Calculated properties

HSE06 predicts that Au2CuAgIn4Te8 (#38) (remark: doubtful: it includes the strain energy of another functional's geometry) has an energy of mixing from AuCuIn2Te4 and AuAgIn2Te4 in the I-42m structure of 2.388 meV/atom.